DFT results

## Pd12Au6Sn (R-3), (32-51) surface
r²SCAN results
surface energy: 1.3 J/m2

## Ca2Zn5Si (Cmcm), (130)-oriented surface
r²SCAN results
surface energy: 1.0 J/m2